Simulation summary

HSE06 predicts that Co2ZrTi2Ge4 (C2/m) (remark: doubtful: it includes the strain energy of another functional's geometry) has a mixing energy relative to Co2Ti3Ge4 and Co2Zr3Ge4 in the C2/m structure of -27.77 meV atom⁻¹.